DFT results

| Crystal | Symmetry | Theory | Sizes of spin moments (with spin-orbit coupling, Fe) [μB] | Sizes of spin moments (with spin-orbit coupling, Np) [μB] | Net spin moment (with spin-orbit coupling) [μB per formula unit] |
|---|---|---|---|---|---|
| triclinic Cd2FeNpO6 | No. 2 | r2SCAN+U | 3.38 | 1.12 | 4.94 |